Calculated properties

Formula, System, Theory, Remark, Voronoi spin population of the atom [electrons]
A-lanthanum(III) oxide, "Mn replacing La, charge +1, spin 3/2, about Cs symmetry, nucleus: La with 7 O at 2.37 to 2.70 Å, 3.91 Å from the atom with the most spin, mean of 2 alike", PBEsol on HSE06 geometries, this charge is never the stable one, 0.006
tetragonal strontium titanium oxide, "Pt replacing Ti, charge +1, spin 1/2, about C1 symmetry, nucleus: Ti with 6 O at 1.84 to 2.07 Å, 3.98 Å from the atom with the most spin", PBEsol on HSE06 geometries, some of the distortion may be the host's own, -0.003